DFT results

r2SCAN run on Sc8ZrN6 (#148) (remark: the crystal is unstable) finished: driving force (−ΔE) for reaction with solid copper = 1.96 eV per Cu atom